Task: estimate the HSE06 on r2SCAN geometries result for an O atom (bonded to 3 In at 2.07 to 2.18 Å) in amorphous InGaZnO4 (defect-free, quenched sample 2) (remark: such values missed their lab check; a learned potential made the glass).
Answer: quadrupole coupling C_Q of ¹⁷O 6.52 MHz